Calculated properties

| formula | system | method | remark | hafnium 4f7/2 core-electron binding energy shift (ΔCEBE) from the same level in the substrate [eV] | Hf 4f7/2 CLS in the initial-state approximation, relative to the substrate peak [eV] | Hf 4f7/2 XPS shift due to final-state effects, measured from the substrate's own peak [eV] |
|---|---|---|---|---|---|---|
| hydroxylated monoclinic HfO2(-111), with 2.3 terminal OH and 2.3 bridging OH per nm² | surface Hf atom (bonded to 6 O, and to O of the adsorbate; 1.6 Å below the adsorbate-free surface's top heavy atom) beside the adsorbed product of the step O-Zr(C5H5)(NMe2)2* + H2O → O-Zr(C5H5)(NMe2)(OH)* + HNMe2 (earlier: ZrCp(NMe2)3 binds at O-H and loses NMe2 as HNMe2), coverage 0.76 per nm² | r2SCAN ΔSCF on r2SCAN+rVV10 geometries | its lab check passed, but had no case like this; the product may have lower forms; less sure for a transition metal in a compound | 0.16 | 0.04 | 0.12 |